Within DFT (r2SCAN), the AlB2-type CaSi$_{2}$ (11$\bar{2}$1) surface (remark: perhaps lowered by a distortion) is found to have a surface energy of 0.5 J/m².

The (100) surface of CaBi4Nb2O11Te (Pmc21) was studied in DFT (r2SCAN), where its surface energy equals 0.4 J/m².

Within r²SCAN+rVV10, the YInTe$_{4}$ (001) surface (I4/mcm) is found to have a surface energy of 0.2 J/m².

the BaPd$_{2}$Sb$_{2}$ (111) surface (P4/nmm) was studied in DFT (r2SCAN), where its surface energy equals 0.7 J/m².

Within DFT (r2SCAN), the DyNiB$_{4}$ (121) surface (Pbam) (no spin) is found to have a surface energy of 2.1 J/m².

Within DFT (r2SCAN), the Pd$_{4}$S (210) surface (P$\bar{4}$2$_{1}$c) is found to have a surface energy of 1.2 J/m².

Within DFT (r2SCAN), the (0001) surface of ZrTi3 (P6/mmm) is found to have a surface energy of 2.0 J/m².

Within DFT (r2SCAN), the ScBe$_{2}$ (11$\bar{2}$2) surface (P6/mmm) (remark: perhaps lowered by a distortion) is found to have a surface energy of 1.6 J/m².